Simulation summary

rearranged F,NH-containing a-Si3N4 surface after replacement of 1.7 N per nm² by 3 F per N, reaction N(surface) + 3 HF(g) → 3 F(surface) + NH3(g), 1.16 nm² cell by HSE06//r²SCAN+rVV10 (remark: not checked against measurements; a rebuilt layer, which a real surface needn't reach; its edge-sharing tetrahedra may be unusually reactive; one patch of a glass that a learned potential made) => coverage-averaged reaction energy, 0 → this coverage -4.43 eV, average reaction energy from 0.9 per nm² to this coverage -4.62 eV
H-passivated Ge(100)-(2×1), one H per dimer atom, with 0.8 O per nm² adsorbed, reaction 1/2 O2(g) → O(surface), 1.28 nm² cell by rev-vdW-DF2//r²SCAN+rVV10 (remark: r2SCAN+rVV10 missed its lab check on metals) => coverage-averaged reaction energy, 0 → this coverage -2.44 eV
initially bare Mo(211), after adsorbing 12.4 S per nm², reaction S(g) → S(surface), 0.97 nm² cell by RPBE//r²SCAN+rVV10 (remark: r2SCAN+rVV10 missed its lab check; a rebuilt layer, which a real surface needn't reach; r2SCAN+rVV10's magnetism here may be an artefact) => coverage-averaged reaction energy, 0 → this coverage -4.61 eV
(110) face of W carrying half a monolayer of O adatoms in threefold hollows with 2×1 periodicity, following adsorptive uptake of 7.1 Cl per nm², reaction 1/2 Cl2(g) → Cl(surface), 1.13 nm² cell by r²SCAN+rVV10 (remark: this method missed its lab check; a rebuilt layer, which a real surface needn't reach) => coverage-averaged reaction energy, 0 → this coverage -2.19 eV, average reaction energy from 3.5 per nm² to this coverage -1.72 eV
GaN(0001) with 75% of the surface Ga atoms terminated by NH2 and 25% by NH3, after replacement of 2.9 NH2/nm² with Br, reaction NH2(surface) + HBr(g) → Br(surface) + NH3(g), 1.05 nm² cell by r²SCAN+rVV10 (remark: not checked against measurements; a rebuilt layer, which a real surface needn't reach; the polar slab has an unscreened field) => coverage-averaged reaction energy, 0 → this coverage -1.11 eV, average reaction energy from 1.0 per nm² to this coverage -1.03 eV
restructured form of adsorbate-free C54-TiSi2(001) after adsorbing 15.3 F per nm², reaction F(g) → F(surface), 1.57 nm² cell by r²SCAN+rVV10 (remark: not checked against measurements; a rebuilt layer, which a real surface needn't reach) => coverage-averaged reaction energy, 0 → this coverage -5.28 eV
HBr-adsorbed GaAs(110) (surface density 8.9 HBr nm⁻², no preadsorbed species), reaction HBr(g) → HBr(surface, split or whole), 1.35 nm² cell by r²SCAN+rVV10 (remark: this method missed its lab check on metals; a rebuilt layer, which a real surface needn't reach) => coverage-averaged reaction energy, 0 → this coverage -1.10 eV, average reaction energy from 6.7 per nm² to this coverage -0.72 eV
Cl-covered Au(111) at a coverage of 10.3 Cl atoms/nm², starting from the clean surface, reaction 1/2 Cl2(g) → Cl(surface), 0.87 nm² cell by r²SCAN+rVV10 (remark: this method missed its lab check; a rebuilt layer, which a real surface needn't reach) => coverage-averaged reaction energy, 0 → this coverage -1.00 eV, average reaction energy from 6.9 per nm² to this coverage -0.60 eV